First-principles data

Calculations on C substituting for N (site 2 of 4) in Ta2WMo3N4 (P4mm) (1 in 16) with DFT (PBEsol) yield a density of states within about 0.4 eV of the Fermi level of 0.305 states/eV per atom.

With DFT (LDA), we obtain for F-site O (O_F) in PtAgF6 (P-31c, No. 163) (8.33% O) a density of states within about 0.4 eV of the Fermi level of 0.682 states/eV per atom.